{"compound": "MgIrZn2O6", "space_group": "R3", "system": "neutral Ir vacancy, 40-atom cell", "method": "HSE06", "remark": "doubtful: the run may have ended in a false, metastable or unconverged electronic or spin state", "density of electronic states g(E) within roughly 0.4 eV on either side of the Fermi level [states/eV per atom]": 0.318}
{"compound": "CGeTi2", "space_group": "R-3m, no. 166", "method": "r²SCAN", "density of electronic states g(E) within roughly 0.4 eV on either side of the Fermi level [states/eV per atom]": 0.515}